organosilicate glass (SiCOH) with CH3/Si = 1/3 (Si30C10O55H30 model), reaction Si-CH3 + H2 → Si-H + CH4 of one molecule with one Si-CH3 bond, at one 1.83 Å bond picked for a low product, with the attacked Si bonded to 3 O and 1 C, and the leaving C to 3 H and 1 Si at angles of 110°, 111° and 112° to the bond, at the transition state | r2SCAN+rVV10 (remark: the glass is a bond-switching model; other bonds change too) | net atomic charge on the attacked Si (Bader): 3.20 e | Bader charge on the leaving C atom: -0.58 e | net Bader charge on the reacting molecule's attacking H: -0.47 e | Bader charge of the transferred hydrogen: 0.12 e
Si28B24N54C8H10 model of amorphous SiBCN with 8 at.% hydrogen, reaction Si-C + NH3 → Si-NH2 + H-C of one molecule with one Si-C bond, initial state with the molecule beside one typical 1.81 Å bond, which joins the target Si (neighbors: 2 N, 2 C) to the leaving C (neighbors: 2 B, 2 Si, angles to this bond 81°, 104° and 132°) | r2SCAN+rVV10 (remark: the glass is a bond-switching model) | net atomic charge on the attacked Si (Bader): 2.94 e | Bader charge on the leaving C atom: -2.72 e | Bader effective charge of the N atom originating from the molecule: -1.22 e | Bader charge of the transferred hydrogen: 0.43 e
a-SiCN:H with 39 at.% H (modeled as Si36N22C28H54), reaction Si-H + H2S → Si-SH + H2 of one molecule with one Si-H bond, at one 1.49 Å bond picked as typical, with the attacked Si bonded to H at 1.49, N at 1.74, N at 1.75 and C at 1.88 Å, and the leaving H to 1 Si, with the molecule beside it, before it reacts | r2SCAN+rVV10 (remark: the glass is a bond-switching model) | net atomic charge on the attacked Si (Bader): 2.91 e | Bader charge on the leaving H atom: -0.68 e | Bader effective charge of the S atom originating from the molecule: -0.07 e | Bader charge of the transferred hydrogen: -0.04 e
amorphous phase of Si2N2O, reaction Si-N + H2 → Si-H + H-N of one molecule with one Si-N bond, at one 1.69 Å bond picked as typical, with the attacked Si bonded to 1 O and 3 N, and the leaving N to 3 Si at angles of 90° and 156° to the bond, at the transition state | r2SCAN+rVV10 (remark: a learned potential made the glass; the attacked bond doesn't fully break) | net atomic charge on the attacked Si (Bader): 3.10 e | Bader charge on the leaving N atom: -2.14 e | net Bader charge on the reacting molecule's attacking H: -0.57 e | Bader charge of the transferred hydrogen: 0.39 e
hydrogenated amorphous silicon carbide (a-SiC:H, 42 at.% H, Si40C44H60 cell), reaction Si-Si + H2 → Si-H + H-Si of one molecule with one Si-Si bond, at one 2.4 Å bond picked for a low transition state, with the attacked Si bonded to 3 C and 1 Si, and the leaving Si to 3 C and 1 Si at angles of 96°, 101° and 118° to the bond, at the transition state | r2SCAN+rVV10 (remark: the glass is a bond-switching model; other bonds change too; the highest of 2 saddles) | net atomic charge on the attacked Si (Bader): 2.53 e | Bader charge on the leaving Si atom: 2.56 e | net Bader charge on the reacting molecule's attacking H: -0.59 e | Bader charge of the transferred hydrogen: -0.46 e
amorphous phase of SiO2, reaction Si-O + HBr → Si-Br + H-O of one molecule with one Si-O bond, host alone without the guest molecule, one representative 1.6 Å bond in a 165° Si–O–Si linkage, with 4 O ligands on the Si to be attacked and 2 Si on the leaving O | r2SCAN+rVV10 (remark: a learned potential made the glass) | net atomic charge on the attacked Si (Bader): 3.26 e | Bader charge on the leaving O atom: -1.65 e
fluorosilicate glass (SiOF) with 7% F (modelled as Si36F8O68), reaction Si-O + H2 → Si-H + H-O of one molecule with one Si-O bond, at one 1.62 Å bond picked as typical, with the attacked Si bonded to 4 O, and the leaving O to 2 Si at an angle of 142° to the bond, before the molecule comes | r2SCAN+rVV10 (remark: the glass is a bond-switching model) | net atomic charge on the attacked Si (Bader): 3.28 e | Bader charge on the leaving O atom: -1.63 e
amorphous Si4O5N2, reaction Si-N + H2O → Si-OH + H-N of one molecule with one Si-N bond, at one 1.73 Å bond picked as typical, with the attacked Si bonded to 2 O and 2 N, and the leaving N to 3 Si at angles of 107° and 129° to the bond, with the molecule beside it, before it reacts | r2SCAN+rVV10 (remark: a learned potential made the glass; other bonds change too) | net atomic charge on the attacked Si (Bader): 3.18 e | Bader charge on the leaving N atom: -2.32 e | Bader effective charge of the O atom originating from the molecule: -1.31 e | Bader charge of the transferred hydrogen: 0.68 e